Computed values

At the r2SCAN level, Pd₃Al₅ [R-3m] shows a mass density of 5.74 g/cm3, an E_compound − E_competing phases of 34 meV per atom, a crystal binding energy relative to isolated atoms of 4.50 eV atom⁻¹ and a DOS at EF of 0.35 per eV per atom.
According to r²SCAN+rVV10, Si₂O₃S [C2/m] has a mass density of 1.47 g/cm3, an E_compound − E_competing phases of 132 meV per atom and a crystal binding energy relative to isolated atoms of 5.89 eV atom⁻¹.
According to r2SCAN, NaLaGd₆Zr₂N₁₀ [P-6m2] has a mass density of 7.97 g/cm3 and a crystal binding energy relative to isolated atoms of 6.08 eV atom⁻¹.
According to r2SCAN, LuZr12C8O8 [R-3m] has a mass density of 6.17 g/cm3, an E_compound − E_competing phases of 101 meV per atom, a crystal binding energy relative to isolated atoms of 7.48 eV atom⁻¹ and a DOS at EF of 0.11 per eV per atom.
According to r²SCAN+rVV10, Li₆Mg₅Ni₁₄Cu₄Bi₁₆ [R-3m] has a mass density of 8.90 g/cm3, an E_compound − E_competing phases of 66 meV per atom, a crystal binding energy relative to isolated atoms of 3.35 eV atom⁻¹ and a DOS at EF of 0.42 per eV per atom.
At the r2SCAN level, Ba₄Y₃H₁₇ [R-3] shows a mass density of 4.08 g/cm3, an E_compound − E_competing phases of 9 meV per atom and a crystal binding energy relative to isolated atoms of 3.18 eV atom⁻¹.
At the PBEsol level, kesterite-type Cu₂ZnSiSe₄ shows a mass density of 5.37 g/cm3 and an E_compound − E_competing phases of 0 meV per atom. As measured, Cu2ZnSiSe4 (orthorhombic, Pmn21) has a density of 5.22 g/cm³ (experimental density).
At the r²SCAN+rVV10 level, Mg₃Cd(O₂)F₆ [R-3] shows a mass density of 4.32 g/cm3, an E_compound − E_competing phases of 191 meV per atom and a crystal binding energy relative to isolated atoms of 4.41 eV atom⁻¹.